Computed values

[r²SCAN+rVV10] TiNb2 (P21/m): rigidity modulus = 36 GPa, Young's modulus E = 101 GPa
[r²SCAN+U] TiNb₄O₅ (P4/m, #83): rigidity modulus = 150 GPa, Young's modulus E = 376 GPa
[DFT (r2SCAN)] TiNb₄MoGa₂ (P4̄m2, #115): rigidity modulus = 52 GPa, Young's modulus E = 142 GPa
[r²SCAN+rVV10] ScHf₃Zr₂CuTe₂ (P3₁21, #152): rigidity modulus = 67 GPa, Young's modulus E = 170 GPa